Calculated properties

Task: estimate the PBEsol result for a lone Bi adatom at a square-microfaceted A step on Al(111).
Answer: energy at the step's foot relative to the terrace -0.386 eV

Task: estimate the transition-state theory on HSE06-D3(BJ)//r²SCAN+rVV10 result for the ligand transfer O* + PCl3 → O-PCl2* + Cl*, which hands Cl to a top In atom (originally bonded to 5 O) on clean bixbyite In2O3(111) (1.78 nm^2 surface supercell) (remark: not checked against measurements; a barrierless path may exist; the barrier may be largely the molecule's release from another site; the ligand ends on another atom).
Answer: log10 of the rate of crossing the barrier in s⁻¹ (from the gas at 1 Torr, per free site, 150 °C) 1.7, log10 of the rate of crossing the barrier in s⁻¹ (from the gas at 1 Torr, per free site, 250 °C) 1.6, log10 of the rate of crossing the barrier in s⁻¹ (from the gas at 1 Torr, per free site, 350 °C) 1.7, log10 of the rate constant of crossing the barrier in s⁻¹ (from the adsorbed state, 150 °C) 2.8, log10 of the rate constant of crossing the barrier in s⁻¹ (from the adsorbed state, 250 °C) 4.7 and log10 of the rate constant of crossing the barrier in s⁻¹ (from the adsorbed state, 350 °C) 6.0

Task: estimate the PBEsol on r²SCAN geometries result for an additional tungsten atom in the amorphous W36Si14N50 matrix (geometry-optimized from the largest cavities, site average) (remark: the same calculation in r2SCAN missed its lab check; a learned potential made the glass; other atoms move most in some hops; single hops understate the barrier to diffusion).
Answer: barrier of the easiest single hop 1.87 eV

Q: What does RPBE//rev-vdW-DF2 give for CCHCHCHCCHCHC* dissociation into CHCHCCHCHCHC* and C* on Pt(111) (remark: not checked against measurements)?
A: The reaction energy (each species adsorbed separately) is 0.12 eV.

Q: What does r²SCAN on r²SCAN+rVV10 geometries give for an O atom (in a molecule with no bond to the surface; bonded to C and Si; accepting an H bond from O; one of 2 alike) of intact adsorbed SiMe2(OMe)2 on hydroxylated α-cristobalite SiO2(101) (single silanols, 4.9 OH/nm²) (θ = 0.61 nm⁻²)?
A: The Bader charge of O (ground state) is -1.39 e, the Bader charge of O (with the core hole, counting its charge) is -0.79 e, the adsorbate's gain of Bader electrons with the core hole (which overstates the charge transfer) is 0.08 and the range of the initial-state O 1s shifts over the like atoms (highest less lowest) is 0.09 eV.

Q: What does rev-vdW-DF2 give for the band of the Ru-O stretch of OH bonded to Hf and Ru (mixed with the bend of OH bonded to Hf and Ru; one mode per cell) at the reacting site after the step O-H* + Ru(EtCp)(dmpd) → O-Ru(EtCp)* + Hdmpd (dmpd = 2,4-dimethylpentadienyl) on OH-covered monoclinic HfO2(-111) (2.3 terminal OH nm⁻², 2.3 bridging OH nm⁻²) (supercell cross-section 1.3 nm²) (remark: not checked against measurements; the product may have lower forms; less sure, as it couples to atoms that were held)?
A: The infrared intensity (per cell, field normal to the surface) is 7.4 km/mol.

Task: estimate the LAK on r²SCAN geometries result for a Zn atom (neighbours O at 1.94, 1.96, 2.03 and 2.08 Å; nearest metal Zn at 2.90 Å; 4.67 Å from the defect) at an O vacancy holding one H (charge 0; as H on metal; the missing O was bonded to 3 In and 1 Zn; nearest metals Zn at 2.3 Å, In at 2.3 Å, In at 2.3 Å, In at 2.6 Å and In at 3.0 Å) in amorphous In-Ga-Zn oxide (In:Ga:Zn = 1:3:6) (remark: a learned potential made the glass; it may ionize in a larger cell; this form is never the stable one in HSE06).
Answer: net s spin on the atom (in its PAW sphere) 0.010 electrons, net p spin on the atom (in its PAW sphere) 0.004 electrons and net d spin on the atom (in its PAW sphere) 0.001 electrons

Task: estimate the harmonic transition-state theory on rev-vdW-DF2 result for CH3CH2I* dissociation to CH2CH2I* and H* on the Rh(111) surface with 1.9 preadsorbed EtCp ligands per nm² (cell cross-section 1.57 nm^2) (remark: this method missed its lab check on clean surfaces' barriers; the barrier may be too high, as the path starts above the reactants' lowest state; any barrier to entering the layer is left out; only an estimate, as no saddle converged; may be too fast, as any rise to the separated fragments isn't counted; a reactant or product has no intact minimum; further bonds break past the saddle).
Answer: log10 of the reaction probability per collision from the gas (300 °C, if the layer doesn't block it) -1.7

Task: estimate the PBEsol ΔSCF on r²SCAN+rVV10 geometries result for a Si atom (bonded to C and 3 Cl) of intact adsorbed SiMeCl3 on bare Ru(0001) (coverage 0.99 per nm²) (remark: its lab check passed, but had no case like this; at best metastable, as a reacted form is lower).
Answer: core-level Si 2p3/2 binding energy (from the Fermi level, calibrated to one measured line) 102.59 eV

Q: What does ωB97X-D3(BJ) give for the gas-phase protolysis MnCp2 + HCOOH → Mn(HCOO)Cp + CpH (remark: a ground state's spin is unsure)?
A: The Mn-C distance (reacting bond in the first reactant) is 2.39 Å, the Mn-C Mayer bond order (reacting bond in the first reactant) is 1.41 and the Hirshfeld charge on the Mn in the first reactant is 0.37 e.

Q: What does HSE06//r²SCAN+rVV10 give for the removal of one surface atom as Ge(g) on pristine p(2×2)-reconstructed Si0.5Ge0.5(100) slab with tilted dimers after O adsorption at 6.5 per nm² (1.23 nm^2 surface supercell) (remark: not checked against measurements; a rebuilt layer, which a real surface needn't reach; an upper bound; one random arrangement of the alloy)?
A: The removal energy (at the easiest site found, with any ligands taken from the surface) is 5.44 eV.

Task: estimate the ωB97M-V/C-PCM//B3LYP-D4 result for the aqueous cleavage of the Si-O bond of Si(OH)2-O in the ring Si(OH)2O(SiH2O)2 (a cluster model of strained SiO2) by water (helped by NH3) (3 further explicit waters, etchant at 1 mol/L, an alternative to the lowest path found, associative path) (remark: this method missed its lab check).
Answer: Gibbs energy barrier at 25 °C (largest rise from the reactants or any minimum reached first) 54.8 kJ/mol

Q: What does HSE06 give for an Au_Al center in ordered Ga0.125Al0.875N [Cm] (ordered-alloy cell, site 2a, N coordination number 4, mean interatomic distance to these N atoms 1.90 Å) (remark: spin-orbit coupling matters here, and is left out; less sure for a partly filled d or f shell; the host's gap may be too narrow)?
A: The transition level above valence band (+1/0) is 1.05 eV, the transition level below conduction band (+1/0) is 4.18 eV, the transition level above valence band (0/-1) is 1.89 eV, the transition level below conduction band (0/-1) is 3.34 eV, the transition level above valence band (-1/-2) is 2.72 eV and the transition level below conduction band (-1/-2) is 2.51 eV.

Task: estimate the PBEsol result for diffusion of the pair of substitutional Co and a vacancy on Ni sites along the (110) twin boundary in MnP-type NiSi (remark: not checked against measurements).
Answer: segregation energy from the same defect in bulk NiSi (negative if bound) -0.39 eV

Q: What does DD-RSH-CAM give for a Ta_i center in cubic scandium oxide [Ia-3] (remark: a lower state may be missing; an unsure finite-size correction; this method missed its lab check on levels)?
A: The zero phonon line (electron capture at charge +5) is 3.71 eV, the relaxation energy (electron capture at charge +5) is 1.22 eV, the mean phonon energy (electron capture at charge +5) is 69 meV, the lower bound on the Huang Rhys factor (electron capture at charge +5) is 17.8, the classical barrier to nonradiative capture (electron capture at charge +5) is 1.28 eV and the emission peak if radiative (electron capture at charge +5) is 2.49 eV.

Task: estimate the r²SCAN+rVV10 result for one Ne atom in TiSi2O6 in non-crystalline form (at one cell's bottleneck, in a ring of 1 Ti, 7 Si and 8 O atoms, centred 1.75 Å from the nearest atom of the undisturbed glass, closest contact Ne to O 2.46 Å) (remark: not checked against measurements; a learned potential made the glass).
Answer: barrier to permeation (highest point of the easiest path through the glass, relative to the free gas) 0.29 eV, barrier to diffusion (highest point of the easiest path through the glass, relative to the lowest site) 0.45 eV and zero-point correction to the barrier to permeation 0.03 eV

Q: What does r2SCAN give for a nearest-neighbor C_i–Mg_Si pair in 4H-silicon carbide (4H polytype, charge +1, Cs symmetry, local vibrational mode: the 3rd highest of 8, mostly of atoms other than the defect's C and Mg) (remark: may lie within the host's longitudinal optical band)?
A: The share of the mode's kinetic energy (on a C 1.89 Å from the defect's Mg) is 0.66 and the share of the mode's kinetic energy (on a nearby Si) is 0.07.

Task: estimate the LC-ωPBE-D3(BJ)/SMD//B3LYP-D4 result for HF2⁻-mediated Sn–O bond scission in the SnO model cluster Sn(OH)-OSnOH in water (3 additional explicit water molecules, 1 M etchant, pathway in which the metal first binds the incoming group) (remark: this method missed its lab check; rough, as its top isn't a saddle; the metal has fewer neighbors than in many solids, so may react far more easily than its film; the metal may hold too few waters; ωB97M-V's barriers on metals are below measured ones; forms with a further bridge, which can be much lower, were left out).
Answer: Gibbs energy barrier at 25 °C (largest rise from the reactants or any minimum reached first) 21.8 kJ/mol and log10 of the Eyring rate per bond in s⁻¹ (25 °C, 1 mol/L of etchant) 9.0

Task: estimate the HISS result for hydrogen interstitial close to the amorphous HfO2/amorphous SiO2 interface (z = 0.1 Å into a-HfO2 (z = 0 at interface 1), nearest bonded atoms 1 O at q = +1 and 1 Si at q = -1) (remark: one site in one model; shallow levels aren't counted; includes a wider rearrangement of the stack).
Answer: stable charge with the Fermi level at the VBM of amorphous HfO2 1 e and stable charge with the Fermi level at the CBM of amorphous HfO2 -1 e

Task: estimate the r²SCAN on r²SCAN+rVV10 geometries result for a surface Ga atom (bonded to 4 O, and to N of the adsorbate; 1.0 Å below the adsorbate-free surface's top heavy atom) beside the adsorbed product of the step O-Hf(NMe2)3* + H2O → O-Hf(NMe2)2(OH)* + HNMe2 (earlier: Hf(NMe2)4 binds at O-H and loses NMe2 as HNMe2) on amorphous InGaZnO4 surface at a coverage of 6.9 OH per nm² (θ = 0.86 nm⁻²) (remark: one small patch, and a learned potential made the glass; the surface is metastable, as it has a lower form; the product may have lower forms).
Answer: Bader charge of Ga (ground state) 1.88 e and Bader charge of Ga (with the core hole, counting its charge) 2.25 e

Q: What does HSE06 give for a K_Al center in AlN (aluminum nitride) (charge -1, spin 1/2, about Cs symmetry, nucleus: K with 5 N at 2.29 to 3.10 Å, part of the defect, 2.29 Å from the atom with the most spin)?
A: The quadrupole coupling eQVzz/h of ³⁹K is 5.39 MHz, the field-gradient asymmetry η is 0.25, the net spin on the atom (in its Voronoi cell) is 0.049 electrons, the net s spin on the atom (in its PAW sphere) is 0.001 electrons, the net p spin on the atom (in its PAW sphere) is 0.026 electrons and the net d spin on the atom (in its PAW sphere) is 0.011 electrons.

Q: What does binary-encounter-Bethe (BEB) theory on G0W0 levels//ωB97X-D3(BJ) give for gaseous GaH3(PH3) (name: trihydrido(phosphine)gallium) (remark: not checked against measurements)?
A: The total electron-impact ionization cross section at 100 eV is 8.99 Å², the total electron-impact ionization cross section at 200 eV is 7.01 Å², the total electron-impact ionization cross section at 500 eV is 4.21 Å² and the total electron-impact ionization cross section at 1000 eV is 2.62 Å².

Task: estimate the PBEsol on HSE06 geometries result for a Pt_Ti center in antiferrodistortive strontium titanate (charge +1, spin 1/2, about C1 symmetry, nucleus: O with 2 Ti at 1.88 to 2.04 Å and 2 Sr at 2.66 to 2.68 Å, 4.24 Å from the atom with the most spin) (remark: some of the distortion may be the host's own).
Answer: isotropic ¹⁷O hyperfine coupling a -1.71 MHz, axial ¹⁷O hyperfine coupling b (A∥ = a + 2b) -4.61 MHz, quadrupole coupling eQVzz/h of ¹⁷O -0.79 MHz and net spin on the atom (in its Voronoi cell) 0.030 electrons

Q: What does DD-r²SCAN give for a vanadium substitutional on Ti in rutile titanium dioxide (total magnetic moment 0 μB for q = +1 and 1 μB for q = 0) (remark: depends on the cell's size; the host also self-traps holes; such values missed their lab check)?
A: The vertical emission energy if radiative (hole capture at charge 0) is 0.61 eV and the vertical photoionization energy (hole release from charge +1) is 3.06 eV.

Task: estimate the PBEsol ΔSCF on r²SCAN+rVV10 geometries result for an O atom (bonded to C and Si; one of 2 alike) of intact adsorbed Si(OEt)4 on half-monolayer (2×1) phase of O in triply coordinated sites on Mo(110) (θ = 0.89 nm⁻²) (remark: not checked against measurements; at best metastable, as a reacted form is lower; the hole is probably overscreened in this small cell).
Answer: core-level O 1s binding-energy shift (relative to O bonded to C and Si in gaseous Si(OEt)4, after adding the adsorbate-free surface's work function) 0.23 eV

Q: What does PBE0-D3(BJ)/SMD//B3LYP-D4 with no outer waters give for the aqueous conversion of [GaF3(OH)(H2O)]⁻ (trigonal bipyramidal, singlet) to [GaF3(OH)]⁻ (tetrahedral, singlet) (H₂O(l) used to balance the equation) (remark: not checked against measurements)?
A: The standard Gibbs energy change at 25 °C is -17.6 kJ/mol.

Q: What does PBEsol on r²SCAN geometries give for Mo on Al's site in OsAl [Pm-3m] (remark: not checked against measurements)?
A: The solution energy (against bulk Mo and bulk Al) is 0.48 eV.

Q: What does HSE06 on r²SCAN geometries give for an O atom (bonded to 3 Ga at 1.82 to 1.99 Å) in amorphous Ga-Zn oxide (Ga:Zn = 5:1) (defect-free, quenched sample 8) (remark: such values missed their lab check; a learned potential made the glass)?
A: The quadrupole coupling C_Q of ¹⁷O is 6.15 MHz.

Q: What does PBEsol on r²SCAN geometries give for W on Al's site in Ti2AlC [P63/mmc] (remark: not checked against measurements)?
A: The solution energy (against bulk W and bulk Al) is 2.48 eV.

Task: estimate the ωB97M-V//ωB97X-D3(BJ) result for gaseous Co(CO)2(NO)(py) (name: dicarbonyl(nitrosyl)(pyridine)cobalt) (remark: spin-contaminated).
Answer: Co 3d share of the extra electron's orbital in the fragmented anion 87 %, Co 4s share of the extra electron's orbital in the fragmented anion 11 % and root-mean-square radius of the extra electron's orbital in the fragmented anion 1.0 Å

Q: What does r2SCAN give for magnesium at the coincidence-lattice interface of ruthenium (0001) with the nitrogen-terminated (111) face of TiN (A = 1.01 nm² per solute, coincidence lattice of 16:13 surface meshes, azimuthal rotation 13.9°, TiN strained by 0.3% and 0.3%) (remark: this method missed its lab check; an idealized interface, with no sites tried inside the TiN)?
A: The Rice-Wang change in the work of separation per solute atom (negative if embrittling) (solute on the Ru fracture surface) is 0.46 eV and the change in the work of separation per area (solute on the Ru fracture surface) is 0.07 J/m².

Task: estimate the r2SCAN result for a Ga atom (bonded to 4 O; 3.64 Å from the defect) at an O vacancy (charge 0; the missing O was bonded to 1 In and 2 Ga; nearest metals In at 1.6 Å, Ga at 1.8 Å, Ga at 2.1 Å, In at 2.9 Å and In at 3.6 Å) in amorphous InGaZnO_x (In/Ga/Zn molar ratio 2/3/1) (remark: not checked against measurements; a learned potential made the glass; with the core hole its sign may differ).
Answer: initial-state Ga 1s binding-energy shift (relative to its element's mean in the defect-free film) -0.04 eV and initial-state Ga 1s binding-energy shift (relative to the same atom without the defect) -0.01 eV